r²SCAN run on ScAl2N3 (P63mc), Hg substituting for Sc, 1 in 6 (remark: doubtful: it includes the strain energy of another functional's geometry) finished: substitution energy = 7.22 eV
r²SCAN+D3(BJ) run on Mg2Cd2STe3 (Pmm2), In substituting for Cd (next to 4 Te), 1 in 8 (remark: doubtful: it includes the strain energy of another functional's geometry) finished: substitution energy = 1.06 eV
rVV10 run on MgSiTe3 (R3m), Bi at the Si position, 1 out of 7 finished: substitution energy = -0.41 eV
revPBE run on TaW2N3 (R32), Ti at the Ta position, (0001)-oriented, in-plane biaxial strain of +2%, 1 of 4 sites doped (remark: doubtful: it includes the strain energy of another functional's geometry) finished: substitution energy = -1.99 eV
SevenNet-l3i5 (machine-learned potential) run on ZnGeN2 (R3m), O at the N position (next to 1 Ge and 3 Zn), 1 in every 14, with -0.8% equibiaxial strain parallel to (0001) in the ordered crystal's frame finished: substitution energy = -2.70 eV
revTPSS run on Ti2HfCN2 (P3m1), W at the Hf position, 1 out of 4 (remark: doubtful: it includes the strain energy of another functional's geometry) finished: substitution energy = 2.68 eV
PET-OMAD-S (machine-learned potential) run on Li15Si4 (I-43d), As at the Si position, 1 out of 8 finished: substitution energy = -1.84 eV
r²SCAN+D3(BJ)-ATM run on HfPtSe2Te2 (P3m1), Bi substituting for Te (next to 3 Pt), 1 in 8 (remark: doubtful: it includes the strain energy of another functional's geometry) finished: substitution energy = 0.61 eV
MACE-MPA-0 (machine-learned potential) run on CoNi2Si6 (Immm), Sb at the Si position (next to 2 Co and 2 Ni), 1 out of 24 finished: substitution energy = 1.54 eV
MACE-MPA-0+D3(BJ) (machine-learned potential) run on In2Ga2SSe3 (P3m1), Br at the S position, 1 out of 4 finished: substitution energy = -0.01 eV
MACE-MPA-0 (machine-learned potential) run on ordered LiMg0.75Cd0.25 (R-3m), In at the Mg position (8-fold site), 1 out of 12 finished: substitution energy = -0.71 eV
LDA run on HfSnSSe3 (P3m1), Br at the S position, 1 out of 4 (remark: doubtful: it includes the strain energy of another functional's geometry) finished: substitution energy = -0.37 eV
GGA-PBEsol run on CdZnSeTe (R3m), Ag at the Zn position, 1 out of 7 finished: substitution energy = 1.40 eV
rev-vdW-DF2 run on NbMoSe2Te2 (P3m1), Al at the Mo position, 1 out of 4 finished: substitution energy = 1.66 eV
SevenNet-0 (machine-learned potential) run on CuIn2S4 (I41/amd), Ge at the In position, 1 out of 8 finished: substitution energy = 0.37 eV
PBEsol+D3 run on ordered In0.25Ga0.75N (P3m1), Si at the Ga position (site 1 of 3), 1 out of 12 (remark: doubtful: it includes the strain energy of another functional's geometry) finished: substitution energy = -0.58 eV
PET-OMAD-S (machine-learned potential) run on ordered Cu2Sb0.5As0.5 (P4mm), Ge at the As position, 1 out of 4 finished: substitution energy = -0.02 eV
GGA-PBE run on ordered GaP0.4As0.6 (R3m), N at the P position (site 2 of 2), 1 out of 8 (remark: doubtful: it includes the strain energy of another functional's geometry) finished: substitution energy = 1.62 eV
GGA-PBEsol run on B20 CoGe (P213), As substituting for Ge, 1 in 16 finished: substitution energy = 0.34 eV
MACE-MPA-0 (machine-learned potential) run on ZnS (Cm), Li substituting for Zn (site 5 of 5), 1 in 15 finished: substitution energy = 0.06 eV
PET-OMat-S (machine-learned potential) run on ordered Ga0.5Al0.5As (P3m1), Zn at the Ga position (site 2 of 3), 1 out of 9 finished: substitution energy = 0.51 eV
PBE+D3(BJ) run on LiAuS (Fddd), Cd at the Li position, 1 out of 8 (remark: doubtful: it includes the strain energy of another functional's geometry) finished: substitution energy = 2.80 eV
PET-OMat-S (machine-learned potential) run on Zn3In2Te6 (P3m1), Cd at the In position (4-fold site), 1 out of 6 (remark: doubtful: it includes the strain energy of another functional's geometry) finished: substitution energy = -0.20 eV
PET-OMAD-S (machine-learned potential) run on ordered Pd2Ge0.5Si0.5 (P-6), As at the Ge position (site 3 of 3), 1 out of 6 finished: substitution energy = 0.59 eV